Task: estimate the DFT-r2SCAN result for the tetragonal Zr<sub>5</sub>AgIn<sub>4</sub>(110) surface in No. 123 (8.8 Å film).
Answer: electronic DOS in a window of about ±0.2 eV centered on the Fermi energy 1.040 states/eV per atom

Task: estimate the r²SCAN+SOC result for the neutral V<sub>Zr</sub> defect (17-fold site) in hexagonal Zr<sub>5</sub>BSn<sub>3</sub> in No. 193 (36-atom cell, from the pure elements).
Answer: defect formation enthalpy ΔH<sub>f</sub> 4.6 eV

Task: estimate the DFT-r2SCAN result for the In<sub>Zn</sub> defect in tetragonal MgTiZn<sub>2</sub> in No. 123 (1 in 16).
Answer: substitution energy E<sub>sub</sub> 0.2 eV

Task: estimate the B3LYP result for the Cl<sub>Se</sub> defect (site 6 of 6) in monoclinic YTlP<sub>2</sub>Se<sub>6</sub> in No. 4 (4.17% Cl) (remark: doubtful).
Answer: theoretical maximum gap around the Fermi energy 1.369 eV

Task: estimate the MACE-MPA-0 (machine-learned potential) result for tetragonal Sr<sub>2</sub>MgZn in No. 123.
Answer: E<sub>form</sub> -0.1 eV/atom

Q: What does DFT-PBEsol give for a (10-10) film of Y3RhGa3Sn2 (about 12 Å thick (on the ordered crystal's own axes), with Si for the outermost Sn)?
A: The E<sub>vac</sub> − E<sub>F</sub> is 3.2 eV.

Task: estimate the DFT-HSE06 result for the neutral O<sub>i</sub> defect in orthorhombic Sr<sub>3</sub>GeSe<sub>4</sub> in No. 31 (32-atom cell, from the pure elements).
Answer: defect formation enthalpy ΔH<sub>f</sub> -1.3 eV

Q: What does DFT-PBEsol give for FrK3Cl4 in Cmmm?
A: The theoretical maximum gap around the Fermi energy is 4.634 eV and the theoretical E<sub>LUMO</sub> − E<sub>HOMO</sub> is 4.634 eV.

Q: What does DFT-HSE06 give for the (001) surface of UWC2 in Pnma (5.5 Å film)?
A: The electronic DOS in a window of about ±0.2 eV centered on the Fermi energy is 0.355 states/eV per atom.

Task: estimate the r²SCAN+rVV10 result for the (110) surface of Hf5Ru4Ni in P4/mmm (9.0 Å film).
Answer: electronic DOS in a window of about ±0.2 eV centered on the Fermi energy 0.670 states/eV per atom

Task: estimate the HISS result for a sheet of Zr2VSe6 in R-3 (2 layers).
Answer: net spin moment 0.1 μ_B/atom

Task: estimate the PBEsol+DMFT result for the C54-TiSi<sub>2</sub>(110) surface (4.1 Å film).
Answer: largest local d moment surviving at long times in the paramagnet 0.186 Bohr magnetons, max. instantaneous d moment 1.637 Bohr magnetons and QP mass enhancement 1.188

Q: What does DFT-r2SCAN give for the Mn<sub>Mg</sub> defect in tetragonal MgZr<sub>3</sub>Ti<sub>2</sub> in No. 123 (1 in 4)?
A: The unit cell dimension a is 3.062 angstrom, the lattice parameter c is 13.38 angstrom, the doped-site bond distance d<sub>avg</sub>, averaged over the 12 nearest neighbours is 3.183 angstrom and the lattice volume change on a per-atom basis is -1.702 %.

Task: estimate the DFT-r2SCAN result for monoclinic V<sub>2</sub>W<sub>2</sub>BC<sub>3</sub> in No. 8.
Answer: avg. distance from B to its 2 NNs 1.785 angstrom and avg. distance from C to its 2 NNs 2.020 angstrom

Q: What does r²SCAN+D3(BJ) give for Br substituting for S (site 4 of 4) in Ta2WMoS8 in Imm2 (1 in 16)?
A: The unit cell dimension a is 3.258 angstrom, the unit-cell edge length b is 24.41 angstrom, the lattice parameter c is 5.642 angstrom, the doped-site bond distance d<sub>avg</sub>, averaged over the 3 nearest neighbours is 2.609 angstrom and the lattice volume change on a per-atom basis is 0.011 %.

Task: estimate the DFT-HSE06 result for the monoclinic NbAs<sub>2</sub>(100) surface in No. 12 (16.3 Å film).
Answer: E<sub>vac</sub> − E<sub>F</sub> 4.9 eV

Task: estimate the DFT-PBEsol result for a (110) thin film of Fe<sub>4</sub>PtNi (about 8 Å thick (on the ordered crystal's own axes)).
Answer: electronic DOS in a window of about ±0.2 eV centered on the Fermi energy 1.081 states/eV per atom, DOS spin polarization near E<sub>F</sub> -69.47 % and largest local spin magnetic moment μ<sub>spin</sub> 2.917 Bohr magnetons

Q: What does DFT-r2SCAN give for the neutral V<sub>Bi</sub> defect in tetragonal In<sub>2</sub>PBi in No. 122 (32-atom cell, from the pure elements) (remark: doubtful)?
A: The defect formation enthalpy ΔH<sub>f</sub> is 2.3 eV.

Q: What does HSE03 give for the Se<sub>O</sub> defect (next to 2 Ta) in tetragonal Sr<sub>2</sub>TaNb<sub>4</sub>O<sub>9</sub> in No. 123 (1 in 18)?
A: The electronic DOS in a window of about ±0.4 eV centered on the Fermi energy is 0.162 states/eV per atom.

Task: estimate the DFT-HSE06 result for the Zr<sub>Ca</sub> defect in orthorhombic Sr<sub>5</sub>Ca in No. 59 (1 in 4) (remark: doubtful).
Answer: net μ<sub>spin</sub> per cell 4 Bohr magnetons

Q: What does PET-OMAD-S (machine-learned potential) give for the Pd<sub>Rh</sub> defect in rhombohedral BaRhPt<sub>2</sub>Ga<sub>4</sub> in No. 166 (1 in 4)?
A: The substitution energy E<sub>sub</sub> is 0.1 eV.

Q: What does DFT-PBEsol give for tetragonal Sc<sub>2</sub>PdAg in No. 123 (remark: without LO-TO splitting)?
A: The highest Γ-point phonon frequency is 250 cm⁻¹.

Q: What does DFT-HSE06 give for the neutral Zn<sub>Si</sub> defect (next to 1 Si and 2 Zn) in monoclinic Y<sub>3</sub>Zn<sub>2</sub>Si<sub>4</sub> in No. 12 (27-atom cell)?
A: The electronic DOS in a window of about ±0.4 eV centered on the Fermi energy is 0.293 states/eV per atom.

Task: estimate the DFT-PBEsol result for the Hf<sub>Zr</sub> defect (site 4 of 4) in trigonal Zr<sub>5</sub>Te<sub>6</sub> in No. 164 (1 in 15).
Answer: electronic DOS in a window of about ±0.4 eV centered on the Fermi energy 0.585 states/eV per atom

Q: What does PET-OMAD-S (machine-learned potential) give for a neutral Sn-on-Ge antisite (site 14 of 15) in SnGe15 in Cm (48-atom cell, Sn-rich)?
A: The defect formation enthalpy ΔH<sub>f</sub> is 0.2 eV.

Q: What does r²SCAN+SOC give for the trigonal Sc<sub>3</sub>AsS<sub>2</sub>(10-10) surface in No. 164 (12.9 Å film)?
A: The E<sub>vac</sub> − E<sub>F</sub> is 3.6 eV.

Task: estimate the PBEsol+DMFT result for the Fe<sub>Cr</sub> defect in tetragonal Ta<sub>3</sub>CrC<sub>4</sub> in No. 123 (1 in 4).
Answer: largest local d moment surviving at long times in the paramagnet 1.587 Bohr magnetons and max. instantaneous d moment 2.364 Bohr magnetons

Q: What does DFT-HSE06 give for Ti4TaW13 in P3m1 (close pair) (remark: doubtful: it includes the strain energy of another functional's geometry)?
A: The pairwise interaction energy ΔE<sub>int</sub> (positive = repulsive) is 0.212 eV.

Q: What does r²SCAN+rVV10 give for tetragonal Hf<sub>3</sub>MnIr<sub>2</sub> in No. 123 (remark: doubtful: it includes the strain energy of another functional's geometry)?
A: The E<sub>form</sub> is -0.7 eV/atom.

Task: estimate the vdW-DF2 result for the orthorhombic ZrIrSi(100) surface in No. 62 (13.0 Å film) (remark: doubtful: it includes the strain energy of another functional's geometry).
Answer: surface energy 2.3 J/m2

Task: estimate the WC result for cubic PdAgZnIn in No. 216.
Answer: electronic DOS in a window of about ±0.2 eV centered on the Fermi energy 0.286 states/eV per atom and average Fermi velocity 12.27 10⁵ m/s

In the lab, undoped WO3 (P21/c) shows a band gap of 2.76 eV.
Q: What does LAK give for the Ir<sub>W</sub> defect in α-WO<sub>3</sub> in No. 129 (1 in 8)?
A: The theoretical maximum gap around the Fermi energy is 0.312 eV and the theoretical E<sub>LUMO</sub> − E<sub>HOMO</sub> is 0.158 eV.